Calculated properties

Formula; Symmetry; System; Functional; Result
InSeS; P21/c; -; r2SCAN + spin-orbit coupling; "undoped Seebeck coefficient (best conducting, 900 K) -476 μV/K; undoped Seebeck coefficient (second, 900 K) -164 μV/K; undoped Seebeck coefficient (third, 900 K) -679 μV/K"
CaPdVO5; P-1; at 600 K; r²SCAN; "lattice thermal conductivity 1.9 W/(m K); isotopically pure lattice thermal conductivity 1.9 W/(m K); lattice thermal conductivity in 100 nm grains 1.8 W/(m K); lattice thermal diffusivity 0.64 mm²/s; isochoric heat capacity 3.00 MJ/(m³ K); heat capacity weighted anharmonic linewidth percent of frequency 6.2"
Mg3CdO4; Pmmm; electrons; HSE06 + spin-orbit coupling; "Seebeck coefficient at 300 K (doping 1e+18 per cm³) -345 μV/K; Seebeck coefficient at 300 K (doping 1e+19 per cm³) -161 μV/K; Seebeck coefficient at 300 K (doping 1e+20 per cm³) -45 μV/K"
NiV3O8; C2; -; r2SCAN+U and HSE06; "strongest infrared line 764 cm-1; strongest infrared line's intensity 4439 km/mol; total infrared intensity 16674 km/mol; highest polar longitudinal frequency 1014 cm-1"